Compound & Symmetry & Theory & Mass density [g cm⁻³] & E_hull (compound itself excluded from the hull) [meV/atom] & Cohesive energy of the solid [eV atom⁻¹] & Density of states at the Fermi level [per eV per atom] \\
\hline
La₈Zn₇C₈As & Cm & r2SCAN & 5.97 & 43 & 4.83 & 0.66 \\